Crystal & Method & Remark & Common logarithm of an upper bound to k in s⁻¹ at 300 °C, N₂ bath gas at 100 Pa \\
\hline
the gas-phase reaction SiI2(CH3)2 → SiI2CH3 + CH3 & a collision-limit estimate on PBE0-D3(BJ) with Lindemann falloff & not checked against measurements & -13.5 \\
gas-phase reaction Al(MeCp)I2 → AlI2 + MeCp & a collision-limit estimate on r2SCAN-D4//PBE0-D3(BJ) with Lindemann falloff & not checked against measurements & -7.0 \\